Calculated properties

DFT (r2SCAN) run on Cd3Zn5Te8 in R3m, neutral Cd-on-Zn antisite (site 5 of 5), 48-atom cell, from the pure elements finished: formation energy = -0.02 eV